Computed values

When YFeInGaN4 [P21] is calculated with r2SCAN meta-GGA, the formation energy is -0.6 eV/atom.
We ran HSE06+D3 on FeSnSe₃ [P1̄, #2] and found that its formation energy is -0.5 eV/atom.
We ran r2SCAN meta-GGA on Ta₄V₁₃Cr₃B₁₆ [Pmmm, #47] and found that its volume is 10 Å³/atom.
We ran r2SCAN+U on CuMnTeO6 [Pna21] and found that its bulk modulus is 186 GPa.
We ran r2SCAN+U on CaCu2AuTc4O12 [Immm] and found that its largest atomic moment is 1.44 μB and its magnetisation is 0.00 T.
When La₄As₃ [I4̄3d, #220] is calculated with r2SCAN+rVV10, the density is 6.70 g/cm³, the cohesive energy is 5.28 eV/atom and the states at Fermi level is 1.054 per eV per atom.
When zinc-blende magnesium selenide [F4̄3m, #216] is calculated with HSE06 hybrid DFT, the calculated band gap is 3.6 eV. Experiment gives it a band gap of 4.0 eV (zincblende).
When rhombohedral BiFeO3 [R3c] is calculated with r2SCAN+rVV10, the largest atomic moment is 3.74 μB, the magnetisation is 0.00 T and the lead of parallel spins over the best other order is -293 meV per magnetic atom. Experiment gives BiFeO3 (R3c) an ordered moment of 3.75 μB (R3c, for Fe). Experiment gives BiFeO3 (R3c) a saturation magnetisation of 0.01488 T (film, 298 K, weak ferromagnetism, maximum field 2387 kA/m).
When V₃Mn₂Co [P3̄m1, #164] is calculated with r2SCAN meta-GGA, the bulk modulus is 135 GPa.
We ran r2SCAN meta-GGA on CoSnSi₂ [P4/mmm, #123] and found that its formation energy is 0.1 eV/atom.
When CaMoN3 [C2/m] is calculated with HSE06 hybrid DFT, the calculated band gap is 1.8 eV.
When ordered Cs₀.₅Na₁.₅S₅ [P2₁/c, #14] is calculated with HSE06 hybrid DFT, the formation energy is -0.6 eV/atom.
We ran r2SCAN meta-GGA on Cu₃BO₆ [Pnma, #62] (remark: the magnetic order is undecided) and found that its net magnetic moment is 0.2 μB/atom.
When Ni₂Pd₁₆B₃ [C2/m, #12] is calculated with r2SCAN meta-GGA (remark: the magnetic order is undecided), the largest atomic moment is 0.86 μB, the magnetisation is 0.00 T, the size of the spin polarisation at Fermi level is 0.00 % and the lead of parallel spins over the best other order is -1 meV per magnetic atom.
When RuTa₂O₇ [P2₁/c, #14] is calculated with r2SCAN+rVV10, the density is 8.41 g/cm³, the energy above competing phases is 19 meV/atom and the cohesive energy is 6.88 eV/atom.
We ran r2SCAN meta-GGA on MoCuSi₂ [P4/nmm, #129] and found that its density is 6.70 g/cm³, its energy above competing phases is 131 meV/atom, its cohesive energy is 4.94 eV/atom and its states at Fermi level is 0.40 per eV per atom.
We ran r2SCANh on PtTiO₄ [Cmmm, #65] and found that its formation energy is -2.0 eV/atom.
We ran r2SCAN+U on Ni₃Fe₂TiO₈ [P2, #3] and found that its net magnetic moment is 0.0 μB/atom. In the lab, Ni1.5FeTi0.5O4 (alloy, spinel, Fd-3m) shows a saturation moment per atom of 0.207 μB (from measurements above 20 K).
We ran r2SCAN+rVV10 on V₂Au₃P₃ [R3̄m, #166] and found that its net magnetic moment is 0.0 μB/atom.
We ran r2SCAN meta-GGA on tantalum diantimonide (TaSb₂) [C2/m, #12] and found that its shear modulus is 79 GPa and its Young's modulus is 190 GPa.
We ran r2SCAN meta-GGA on palladium monotelluride (PdTe) [R3m, #160] and found that its bulk modulus is 89 GPa.
We ran r2SCAN+rVV10 on AgNbSiS₄ [Pmma, #51] and found that its net magnetic moment is 0.0 μB/atom.
We ran r2SCAN meta-GGA on ScPtZn₂(311) [Fm3̄m, #225] and found that its work function is 3.9 eV.
We ran PBEsol+DMFT at 300 K with a fixed double counting on Lu₂Fe₄GeSiC₂ [Amm2, #38] (double counting: fixed, bands: pbesol, kelvin: 300) and found that its magnetic ions' share of the states at the poorer edge of the gap by DMFT, taken as 0 if there is no gap or a wide band sets it is 0.00 %.
When Cr₂Mn₃H₅ [C2/m, #12] is calculated with r2SCAN meta-GGA, the net magnetic moment is 0.0 μB/atom.
We ran DD-r2SCANH with spin-orbit coupling on γ-cesium lead iodide [Pnma, #62] and found that its calculated band gap is 1.8 eV.
When PdGeSb₂S₆ [C2/m, #12] is calculated with r2SCAN+rVV10, the density is 4.41 g/cm³, the energy above competing phases is 31 meV/atom and the cohesive energy is 3.60 eV/atom.
When RuInAs₂ [P3̄m1, #164] is calculated with r2SCAN+rVV10, the net magnetic moment is 0.0 μB/atom.
We ran r2SCAN meta-GGA on Cu4I3Br [Pm] and found that its formation energy is -0.2 eV/atom.
When ZnAlPO [P1, #1] (no spin) is calculated with r2SCAN+rVV10, the density is 3.67 g/cm³ and the cohesive energy is 4.45 eV/atom.
We ran r2SCAN+rVV10 on full-Heusler Sr₂AuBi(331) and found that its surface energy is 0.7 J/m2.
When Cd₇Fe₂₃O₄₀ [P1, #1] is calculated with r2SCAN+U, the formation energy is -1.6 eV/atom.